First-principles data

r²SCAN+rVV10 run on β-Si3N4(0001) terminated with 6.0 NH2/nm² and 6.0 NH/nm², etch step (*N)SiF3 + HF(g) + H2O(g) → *NH + H2O(g) + SiF4(g) (HF breaking the last Si-N back bond, with H2O as the proton's relay; once the site has reacted with 2 HF; the site also has a dative bond), lateral cell area of 1.50 nm² (remark: the reference surface relaxed to a lower form) finished: new N–H bond length in the product = 1.01 angstrom